crystal; symmetry; case; method; d_min(N–S), q = 0 [angstrom]
zinc-blende CdS; #216; interstitial nitrogen atom (Nᵢ); r2SCAN; 1.66